Computed values

r²SCAN with semicore states run on low-density amorphous InGaZnO4 (4.75 g/cm³), In atom (bonded to 5 O at 2.07 to 2.45 Å), defect-free, quenched sample 6 (remark: such values missed their lab check, which had only other elements; a learned potential made the glass) finished: quadrupole coupling C_Q of ¹¹⁵In = 379 MHz
r²SCAN+rVV10 run on NO over fluorinated rutile TiO2(110) bearing F at 5.2 nm⁻² in terminal and 5.2 nm⁻² in bridging sites, coverage 0.87 per nm², intact (remark: not checked against measurements; the gap nearly closes, so it's sensitive to the cell and method; depends on the slab's thickness; the surface is metastable, as it has a lower form) finished: adsorption energy (negative if bound) = -0.46 eV
rev-vdW-DF2 run on freestanding 1T-ZrSe2 monolayer with one Zr adatom (remark: such values missed their lab check) finished: transition level above valence band (-1/-2) = 0.71 eV, transition level below conduction band (-1/-2) = -0.25 eV, transition level relative to the vacuum level (-1/-2) = -5.05 eV
hybrid DFT (HSE06) run on alpha-quartz silica, nearest-neighbor As_Si–B_Si pair, in its lowest form at each charge (remark: it may have changed its form; not checked against measurements) finished: change in formation energy at -2% biaxial strain in the (001) plane (charge 0) = -143 meV
harmonic transition-state theory on r²SCAN+rVV10//rev-vdW-DF2 run on formation of CH2CH* and H* from adsorbed C2H4 on (010)-oriented ScSi with Sc/Si surface termination (Miller indices for c < a < b) (remark: the same calculation in rev-vdW-DF2 missed its lab check on barriers) finished: log10 of the forward rate constant in s⁻¹ (200 °C) = 4.0, log10 of the forward rate constant in s⁻¹ (300 °C) = 5.5, log10 of the forward rate constant in s⁻¹ (400 °C) = 6.7, log10 of the backward rate constant in s⁻¹ (300 °C, per site at unit coverages) = 5.5, log10 of the reaction probability per collision from the gas (300 °C) = -1.6
hybrid DFT (HSE06) run on wurtzite AlN in P63mc, Si on Al's site, charge 0, spin 1/2, about Cs symmetry, nucleus: Al with 4 N at 1.87 to 1.90 Å, 3.13 Å from the atom with the most spin, mean of 2 alike (remark: this charge is never the stable one) finished: quadrupole coupling eQVzz/h of ²⁷Al = -2.35 MHz, field-gradient asymmetry η = 0.65, net spin on the atom (in its Voronoi cell) = 0.013 electrons, net s spin on the atom (in its PAW sphere) = 0.003 electrons, net p spin on the atom (in its PAW sphere) = 0.003 electrons, net d spin on the atom (in its PAW sphere) = 0.002 electrons
r²SCAN-D4//ωB97X-D3(BJ) run on the gas-phase dissociative ionization e⁻ + SiH3(CF3) → SiH2(CF3)⁺ (rearranged) + H + 2 e⁻ (remark: not checked against measurements) finished: thermochemical threshold energy at 0 K = 10.60 eV
RPBE ΔSCF on r²SCAN+rVV10 geometries run on bare RuAl(110), Ga atom (in ClGa; bonded to Cl, and to 2 Ru of the surface) of reacted GaCl3 (split into ClGa (on Ru) and 2 × Cl (on Al and Ru)), coverage 1.00 per nm² (remark: its lab check passed, but had no case like this; its calibration, in a metal, may not carry over; other products may be lower) finished: core-level Ga 2p3/2 binding energy (from the Fermi level, calibrated to one measured line) = 1116.45 eV
r²SCAN+rVV10 run on HF on hydroxylated rutile SnO2(110) (4.7 terminal OH, 4.7 bridging OH per nm²), coverage 0.78 per nm², intact (remark: partly dissociated, with a bond stretched by over 18%) finished: deformation energy of the surface = 0.55 eV, deformation energy of the adsorbate = 0.57 eV, interaction energy of the deformed adsorbate and surface = -1.87 eV, nonlocal dispersion term of the adsorption energy = -0.07 eV, zero-point energy change on adsorption = 0.05 eV, highest harmonic wavenumber of the adsorbate = 1558 cm-1
PBEsol with a finer k-mesh on r²SCAN+rVV10 geometries run on a shorted capacitor of wurtzite Al0.67Sc0.33N (0001) between Pt(111) electrodes, 8 cation planes thick, ordered alloy with zigzag chains of the rarer cation, fcc Pt strained to fit the film, single domain, with 1 N added for each outermost cation at its top interface, polarized away from the top interface (remark: the same calculation in HSE06 missed its lab check; an interface reacted) finished: electron barrier (interface that the polarization points away from) = 1.87 eV, electron barrier (interface that the polarization points toward) = 1.79 eV, hole barrier (interface that the polarization points away from) = 0.91 eV, hole barrier (interface that the polarization points toward) = 1.00 eV
ωB97M-V//ωB97X-D3(BJ) run on vapor-phase conversion of Ni(acac)2 and AlH3 into NiH(acac) and AlH2(acac) via exchange of ligands, acac: acetylacetonate (remark: not checked against measurements; a ground state's spin is unsure) finished: reaction enthalpy at 298 K = -88.5 kJ/mol, Gibbs energy of reaction at 100 °C and 1 bar = -97.6 kJ/mol, Gibbs energy of reaction at 200 °C and 1 bar = -100.9 kJ/mol, Gibbs energy of reaction at 300 °C and 1 bar = -104.4 kJ/mol, Gibbs energy of reaction at 400 °C and 1 bar = -107.9 kJ/mol
RPBE on rescaled r²SCAN geometries run on one nitrogen atom introduced into the amorphous Ta2N structure, in one cell, at the highest saddle of the easiest endless path, with nearby atoms Ta 1.99, Ta 2.13, Ta 2.17 Å away, without zero-point energy (remark: not checked against measurements; exchange with the host's own atoms wasn't searched, and may be easier; for H in metallic glasses such barriers are mostly above the measured ones; a learned potential made the glass) finished: activation energy of permeation (per atom, from N2 gas) = 0.45 eV, activation energy of diffusion = 2.09 eV
PBE0-D3(BJ)//ωB97X-D3(BJ) run on the gas-phase dissociative electron attachment e⁻ + AuBr → Au⁻ + Br (remark: not checked against measurements; includes a large, rough spin-orbit shift) finished: thermochemical threshold energy at 0 K = 0.55 eV
PBE0-D3(BJ) run on the gas-phase reaction InMe2(NEt2) → InHMe2 + EtN=CHMe (remark: not checked against measurements) finished: activation enthalpy at 298 K (one step) = 119.9 kJ/mol, activation entropy at 298 K and 1 bar (one step) = -15 J/(mol K)
transition-state theory on optB88-vdW//r²SCAN+rVV10 (no better than guessing on published processes) run on clean W(110) vs. a-Si3N4 bearing 4.3 NH2/nm² and 4.3 NH/nm², initial uptake of HfCl4 after the inhibitor benzaldehyde (100 Pa; a layer with a one-molecule gap in each cell wherever it stays), precursor at 10 Pa (remark: r2SCAN+rVV10 missed its lab check on sticking probabilities; first steps on ideal surfaces, not a film's selectivity; one patch of a glass that a learned potential made; the slab has a lower form; this approach missed its lab check on selectivity; uptake on Si3N4 may be too high; uptake on W(110) may be too high) finished: log10 of the uptake rate on W(110) over that on Si3N4 (150 °C) = 0.0, log10 of the uptake rate on W(110) over that on Si3N4 (250 °C) = 0.0, log10 of the uptake rate on W(110) over that on Si3N4 (350 °C) = 0.0
PBE0-D3(BJ) run on gas-phase reaction W(NtBu)2Me2 → W(NtBu)2Me + Me finished: W-C distance to the leaving ligand in the reactant = 2.121 Å, total Wiberg-Mayer bond order to the leaving ligand = 0.84, relaxed force constant of the bond that breaks = 233 N/m, Bader charge on the leaving ligand in the reactant = -0.43 e, electronic dissociation energy to unrelaxed fragments = 377 kJ/mol
hybrid DFT (HSE06) run on β-gallium oxide in C2/m, point defect Mo_i (remark: a lower state may be missing; less sure for a partly filled d or f shell; an unsure finite-size correction; the host's gap may be too narrow; this method missed its lab check) finished: transition level above valence band (+6/+5) = 0.80 eV, transition level below conduction band (+6/+5) = 3.42 eV
scalar-relativistic r²SCAN run on isolated neutral Y–Ag diatomic system, lowest electronic state found finished: energy of the next electron configuration found above the lowest (0.3 Å apart) = 0.67 eV, energy of the next electron configuration found above the lowest (0.35 Å apart) = 0.02 eV, energy of the next electron configuration found above the lowest (0.4 Å apart) = 0.77 eV, energy of the next electron configuration found above the lowest (0.45 Å apart) = 0.18 eV, energy of the next electron configuration found above the lowest (0.5 Å apart) = 0.21 eV, energy of the next electron configuration found above the lowest (0.6 Å apart) = 0.47 eV
hybrid DFT (HSE06) run on AlB2-type lutetium diboride in P6/mmm, r2SCAN structure finished: ballistic conductance per area (across the (0001) plane) = 0.596 ×10¹⁵ S/m², ballistic conductance per area (across the (10-10) plane) = 0.651 ×10¹⁵ S/m², ballistic conductance per area (across the (11-20) plane) = 0.647 ×10¹⁵ S/m², ballistic conductance per area (across the (10-11) plane) = 0.639 ×10¹⁵ S/m²
r²SCAN+rVV10//rev-vdW-DF2 run on cleavage of boron from surface-bound BBB, with B2 and B both staying adsorbed, on NbSi2(10-12) terminated by silicon (remark: the same calculation in rev-vdW-DF2 missed its lab check; the surface itself rearranges; the saddle has no imaginary mode on a rigid slab) finished: activation barrier from the adsorbed reactant = 0.47 eV
TASK on r²SCAN geometries run on SiGe (F-43m) at a substitutional Al doping level of 8.7×10²⁰ cm⁻³ (Si-site dopant fraction x = 3.7%), ordered alloy, periodic array of neutral dopants, at the undoped r2SCAN lattice, no spin-orbit coupling (remark: the same calculation in HSE06 missed its lab check) finished: calculated change in the band gap (undoped host with as many holes in jellium) = 0.021 eV, optical effective mass (undoped host with as many holes in jellium) = 0.302 m_e, unscreened plasma energy (undoped host with as many holes in jellium) = 1.99 eV
ωB97M-V without VV10//ωB97X-D3(BJ) run on gaseous ZnMe(CH2tBu), name: methyl(neopentyl)zinc (remark: not checked against measurements) finished: mean static electronic polarizability = 15.2 Å³
RPBE run on fcc cobalt, point defect Sc_Co finished: local moment on the solute = -0.3 μB, change in the total moment from the defect = -3.9 μB
PBE0-D3(BJ)//ωB97X-D3(BJ) run on gas-phase dissociative electron attachment e⁻ + Rh(Me-amd) → Rh + Me-amd⁻, Me-amd: N,N'-dimethylacetamidinato (remark: not checked against measurements; a ground state's spin is unsure; an atom's spin-orbit lowering may be too small) finished: thermochemical threshold energy at 0 K = 1.17 eV